Task: estimate the HSE06 on r2SCAN geometries result for an O atom (bonded to 2 In, 1 Ga and 1 Zn; 2.79 Å from the defect) at an O vacancy (charge +2; the missing O was bonded to 2 In and 2 Zn; nearest metals Zn at 2.3 Å, In at 2.5 Å, Zn at 3.1 Å, Ga at 3.3 Å and In at 3.3 Å) in low-density a-InGaZnO4 model with ρ = 5.24 g·cm⁻³ (remark: such values missed their lab check; a learned potential made the glass).
Answer: nuclear quadrupole coupling constant C_Q of ¹⁷O -1.73 MHz